Simulation summary

Calculations on Zr5Rh2Pt [Fmmm] with PBEsol yield a density of states N(E) averaged over approximately E_F ± 0.4 eV of 1.168 states/eV per atom.